First-principles data

- Pd4Fe [I4/m], spin-parallel state: v2-sregTM magnetization M 0.90 μB per atom
- Fe6CGe2 [P-62m]: DFT-r2SCAN magnetization M 1.46 μB per atom
- AgPt4CoRu2 [P4/mmm]: DFT (LDA) magnetization M 0.43 μB per atom
- Mg2VO3 [C2/m]: DFT-r2SCAN magnetization M 0.00 μB per atom
- InAl2Fe3Co6 [Immm]: DFT-PBEsol magnetization M 1.25 μB per atom
- Mn2Ag5Sb [I4mm]: DFT-HSE06 magnetization M 0.00 μB per atom
- C2CuN2Se2 [C2/m], P = 2 GPa: rVV10 (remark: doubtful) magnetization M 0.00 μB per atom
- CoFeSc4 [P4/mmm]: optPBE-vdW magnetization M 0.11 μB per atom
- CuCa4O5 [I4/m], in the unit cell of Ca4AgO5: DFT-PBEsol magnetization M 0.10 μB per atom
- MgCr2Cl6 [C2/m]: rVV10 magnetization M 0.89 μB per atom
- Zn3PrBi2 [P-3m1], +3.6% biaxial strain in the (0001) plane, other dimensions held: DFT-PBEsol magnetization M 0.42 μB per atom
- Ir4RuFe [P2/m]: DFT-r2SCAN magnetization M 0.51 μB per atom
- NiSr2F6 [P-3m1]: DFT-r2SCAN magnetization M 0.22 μB per atom
- Zr2FeIr2CoAl2 [P-4m2], +1% uniaxial strain along [001]: DFT-r2SCAN magnetization M 0.12 μB per atom
- IrPt4Ag3 [P3m1]: MGGAC (remark: doubtful) magnetization M 0.15 μB per atom
- Ni2PdCu3Fe6 [P4/mmm], (001) in-plane biaxial strain of -0.75%: HISS magnetization M 1.68 μB per atom